Calculated properties

formula; theory; remark; result
gas-phase protolysis MnCp2 + HCOOH → Mn(HCOO)Cp + CpH; PBE0-D3(BJ)//ωB97X-D3(BJ); "the same calculation in ωB97M-V missed its lab check on activation energies; a ground state's spin is unsure"; activation enthalpy at 298 K (from separated reactants, sextet path) -19.6 kJ/mol
gas-phase conversion of TaH3(CH3O)2 to TaH4(CH3O) via protonolysis by H2 with release of CH3OH; r2SCAN-D4//ωB97X-D3(BJ); "the same calculation in ωB97M-V missed its lab check on activation energies; the saddle lies below the separated products"; enthalpy of the singlet transition state relative to the separated reactants at 298 K 137.2 kJ/mol